Formula  Symmetry  Theory  Remark  Result
AsSeS  C2/m, No. 12  HSE06 with spin–orbit coupling  -  undoped carriers of each sign (600 K) 1e+17 per cm³; undoped carriers of each sign (900 K) 2e+18 per cm³
BaZnSi  P63/mmc  HSE06 with spin–orbit coupling  -  undoped carriers of each sign (300 K) 4.3e+20 per cm³; undoped carriers of each sign (600 K) 4.6e+20 per cm³; undoped carriers of each sign (900 K) 5.2e+20 per cm³
SrY2GeN4  Cmcm  r2SCAN with spin–orbit coupling  -  undoped carriers of each sign (900 K) 1.8e+16 per cm³
pyrite-type nickel diphosphide  -  r2SCAN with spin–orbit coupling  The undoped crystal's own electrons and holes change the coefficient by 10 μV/K or more up to 10²⁰ per cm³ at 300 K, up to 10²⁰ at 600 K and up to 10²¹ at 900 K, and the second set's often at heavier doping and lower temperature too. Those values hang on the overlap, and on giving electrons and holes the same relaxation time. r2SCAN can close a real gap. HSE06 gives these bands no gap  undoped carriers of each sign (300 K) 7.9e+19 per cm³; undoped carriers of each sign (600 K) 1.7e+20 per cm³; undoped carriers of each sign (900 K) 3e+20 per cm³
sulvanite-type copper tantalum selenide  -  r2SCAN with spin–orbit coupling  -  undoped carriers of each sign (900 K) 6.7e+15 per cm³
YWN3  R3c, No. 161  r2SCAN with spin–orbit coupling  -  undoped carriers of each sign (900 K) 1.3e+16 per cm³
orthorhombic Sb2Se3  Pnma  r2SCAN with spin–orbit coupling  The undoped crystal's own electrons and holes change the coefficient by 10 μV/K or more up to 10¹⁸ per cm³ at 900 K, and the second set's often at heavier doping and lower temperature too. Those values hang on the gap, and on giving electrons and holes the same relaxation time. r2SCAN usually makes a gap too narrow. HSE06 gives these bands a gap of 1.31 eV  undoped carriers of each sign (600 K) 6.8e+15 per cm³; undoped carriers of each sign (900 K) 3.8e+17 per cm³
tetradymite-type Sb2Te2Se  R-3m  r2SCAN with spin–orbit coupling  The undoped crystal's own electrons and holes change the coefficient by 10 μV/K or more up to 10¹⁸ per cm³ at 300 K, up to 10¹⁹ at 600 K and up to 10²⁰ at 900 K, and the second set's often at heavier doping and lower temperature too. Those values hang on the gap, and on giving electrons and holes the same relaxation time. r2SCAN usually makes a gap too narrow. HSE06 gives these bands a gap of 0.03 eV  undoped carriers of each sign (300 K) 1.6e+17 per cm³; undoped carriers of each sign (600 K) 2.1e+18 per cm³; undoped carriers of each sign (900 K) 1e+19 per cm³
sodium tetratungstate (Na2W4O13)  C2/m, No. 12  r2SCAN with spin–orbit coupling  -  undoped carriers of each sign (900 K) 1.3e+16 per cm³
iridium triarsenide (IrAs3)  Im-3, No. 204  r2SCAN with spin–orbit coupling  The undoped crystal's own electrons and holes change the coefficient by 10 μV/K or more up to 10¹⁸ per cm³ at 600 K and up to 10¹⁸ at 900 K, and the second set's often at heavier doping and lower temperature too. Those values hang on the gap, and on giving electrons and holes the same relaxation time. r2SCAN usually makes a gap too narrow. HSE06 gives these bands a gap of 0.78 eV  undoped carriers of each sign (300 K) 1.7e+15 per cm³; undoped carriers of each sign (600 K) 3.7e+17 per cm³; undoped carriers of each sign (900 K) 3e+18 per cm³
ordered MgSn0.5Ge0.5P2  I-4, No. 82  r2SCAN with spin–orbit coupling  -  undoped carriers of each sign (900 K) 1.6e+15 per cm³
GST124 (GeSb2Te4)  R3m, No. 160  HSE06 with spin–orbit coupling  -  undoped carriers of each sign (300 K) 8e+18 per cm³; undoped carriers of each sign (600 K) 2e+19 per cm³; undoped carriers of each sign (900 K) 4.2e+19 per cm³